Simulation summary

[HSE] distrontium cerium oxide (Pbam, No. 55): calculated band gap Eg = 4.3 eV
[HSE] BaSr2Pd (Cmcm, No. 63), (001)-oriented surface, film 10.4 angstroms in thickness: calculated band gap Eg = 0.0 eV
[r²SCAN+rVV10] Nb4Au (C2/m, No. 12): calculated band gap Eg = 0.0 eV
[HSE03] Ru3Pt2Ni (Cm, No. 8), (010)-oriented surface, film 5.4 angstroms in thickness: calculated band gap Eg = 0.0 eV
[HISS] MgRuGa (Amm2, No. 38), (100)-oriented surface, film 14.7 angstroms in thickness: calculated band gap Eg = 0.0 eV
[N12-SX] FrPbCO3F (P-6m2, No. 187), (11-20)-oriented surface, film 8.1 angstroms in thickness (remark: doubtful: the cells may differ in a second way, such as a distortion that only some of them made, so their differences needn't come from the stated change): calculated band gap Eg = 4.8 eV
[HSE] Ru2OsP12 (P1, No. 1): calculated band gap Eg = 2.0 eV
[HSE] CoPt2Ni4, (100)-cut slab, around 8 Å in thickness, indices relative to the ordered structure's axes, outermost Pt exchanged for Pd: calculated band gap Eg = 0.0 eV
[DD-PBE0] CsTlO2 (C2/m, No. 12): calculated band gap Eg = 2.3 eV
[HSEsol] La6ZnGa5 (Immm, No. 71): calculated band gap Eg = 0.0 eV
[HSE] Mg3Y2Co2 (Cmmm), (100) surface, 9.3 Å film: calculated band gap Eg = 0.0 eV
[GGA-PBEsol] VNi2Al (P4/mmm, No. 123): calculated band gap Eg = 0.0 eV; vs lab value: VNi2Al (Heusler, Fm-3m): band gap 0 eV (a metal, no gap)
[HSE06+D3(BJ)] Ti2Te5Se (Pm, No. 6): calculated band gap Eg = 0.0 eV
[HISS] Ir2Ni (Pnma, No. 62), (001)-oriented surface, film 11.8 angstroms in thickness: calculated band gap Eg = 0.0 eV
[HSE] NbCrS5 (P21/m), sheet, 2 layers: calculated band gap Eg = 0.0 eV
[HSE12s] TaNi5 (C2/m): calculated band gap Eg = 0.0 eV